## AuBa$_{2}$PtZn$_{6}$ [Fm$\bar{3}$m, cubic]
DFT (r2SCAN) results
Ba-5d N(E$_{F}$) per eV per Ba atom: 1.78
Pt-5d N(E$_{F}$) per eV per Pt atom: 0.26
Au-5d N(E$_{F}$) per eV per Au atom: 0.078
Zn-3d N(E$_{F}$) per eV per Zn atom: 0.008

## LaCo2Ga2 [I4/mmm]
DFT (r2SCAN) results
La-5d N(E$_{F}$) per eV per La atom: 0.67
La-4f N(E$_{F}$) per eV per La atom: 0.077
Co-3d N(E$_{F}$) per eV per Co atom: 0.63
Ga-4s N(E$_{F}$) per eV per Ga atom: 0.053
Ga-4p N(E$_{F}$) per eV per Ga atom: 0.31

## CeMg$_{2}$Rh$_{3}$ [P$\bar{3}$m1, trigonal]
DFT (r2SCAN) results
Ce-5d N(E$_{F}$) per eV per Ce atom: 0.36
Ce-4f N(E$_{F}$) per eV per Ce atom: 0.59
Rh-4d N(E$_{F}$) per eV per Rh atom: 0.17

## Cu$_{3}$DyGa$_{2}$ [P6/mmm, hexagonal]
DFT (r2SCAN) results
Dy-5d N(E$_{F}$) per eV per Dy atom: 0.91
Cu-3d N(E$_{F}$) per eV per Cu atom: 0.11
Ga-4s N(E$_{F}$) per eV per Ga atom: 0.036
Ga-4p N(E$_{F}$) per eV per Ga atom: 0.37

## silicon monoselenide (SiSe) [C2, monoclinic]
r²SCAN+rVV10 results
Si-3p N(E$_{F}$) per eV per Si atom: 0.025
Se-4p N(E$_{F}$) per eV per Se atom: 0.022

## Ni$_{9}$Sn$_{2}$V [P4/mmm, tetragonal]
DFT (r2SCAN) results
V-3d N(E$_{F}$) per eV per V atom: 0.72
Ni-3d N(E$_{F}$) per eV per Ni atom: 0.35
Sn-5s N(E$_{F}$) per eV per Sn atom: 0.006
Sn-5p N(E$_{F}$) per eV per Sn atom: 0.29

## Al$_{3}$CrRu$_{4}$ [I4/mmm, tetragonal]
DFT (r2SCAN) results
Cr-3d N(E$_{F}$) per eV per Cr atom: 0.58
Ru-4d N(E$_{F}$) per eV per Ru atom: 0.66
Al-3p N(E$_{F}$) per eV per Al atom: 0.076

## Au$_{2}$BaInZn$_{2}$ [P$\bar{3}$m1, trigonal]
DFT (r2SCAN) results
Ba-5d N(E$_{F}$) per eV per Ba atom: 0.74
Au-5d N(E$_{F}$) per eV per Au atom: 0.073
Zn-3d N(E$_{F}$) per eV per Zn atom: 0.008
In-5s N(E$_{F}$) per eV per In atom: 0.055
In-5p N(E$_{F}$) per eV per In atom: 0.65

## YbPt(CO3)2 [P-1]
DFT (r2SCAN) results
Yb-5d N(E$_{F}$) per eV per Yb atom: 0.028
Yb-4f N(E$_{F}$) per eV per Yb atom: 3.31
Pt-5d N(E$_{F}$) per eV per Pt atom: 0.78
C-2p N(E$_{F}$) per eV per C atom: 0.069
O-2p N(E$_{F}$) per eV per O atom: 0.068

## BaBr$_{5}$Pd [C2/c, monoclinic]
r²SCAN+rVV10 results
Ba-5d N(E$_{F}$) per eV per Ba atom: 0.001
Pd-4d N(E$_{F}$) per eV per Pd atom: 0.13
Br-4p N(E$_{F}$) per eV per Br atom: 0.045

## InMg$_{5}$Pt [P4/mmm, tetragonal]
DFT (r2SCAN) results
Pt-5d N(E$_{F}$) per eV per Pt atom: 0.10
In-5s N(E$_{F}$) per eV per In atom: 0.047
In-5p N(E$_{F}$) per eV per In atom: 0.83

## Rh$_{6}$RuV$_{3}$ [P2$_{1}$/m, monoclinic]
DFT (r2SCAN) results
V-3d N(E$_{F}$) per eV per V atom: 0.93
Ru-4d N(E$_{F}$) per eV per Ru atom: 0.74
Rh-4d N(E$_{F}$) per eV per Rh atom: 0.50